Computed values

| Formula | Space group | System | Method | Result |
|---|---|---|---|---|
| InGaB2As4 | P1 | +0.75% (001) biaxial strain | DFT (r2SCAN) | longest distance from In to its first shell of neighbours 2.554 Å; strain normal to the (001) plane -0.653 % |
| In2GaBNP3 | P1 | - | hybrid DFT (HSE06) | longest distance from In to its first shell of neighbours 2.663 Å |
| In4ZrTe4 | P-1 | ε_[001] = +1%, uniaxial | DFT (PBEsol) | longest distance from In to its first shell of neighbours 3.916 Å; mean transverse strain -0.221 % |
| In4Se3 | Pnnm | - | hybrid DFT (HSE06) | longest distance from In to its first shell of neighbours 3.578 Å |
| IrIn2 | Fddd | - | DFT (r2SCAN) | longest distance from In to its first shell of neighbours 3.147 Å |
| Ni3In2Te2 | C2/m | +1% (100) biaxial strain | DFT (r2SCAN) | longest distance from In to its first shell of neighbours 2.696 Å; strain normal to the (100) plane -1.055 % |
| IrIn2BiO8 | Cmmm | - | DFT (r2SCAN) | longest distance from In to its first shell of neighbours 2.188 Å |
| Au3InSb2 | Cmcm | +1% uniaxial strain along [100] | DFT (r2SCAN) | longest distance from In to its first shell of neighbours 2.887 Å; mean transverse strain -0.399 % |